{"compound": "vacant C site near the SiO2/4H-SiC interface, SiO2 on both polar faces", "system": "3.8 Å into the 4H-SiC from interface 1, the Si face, (0001), of 4H-SiC against SiO2", "method": "hybrid DFT (HSE06)", "remark": "one site in one model; shallow levels aren't counted", "stable charge with the Fermi level at the VBM of 4H-SiC [e]": 2, "stable charge with the Fermi level at the CBM of 4H-SiC [e]": -2}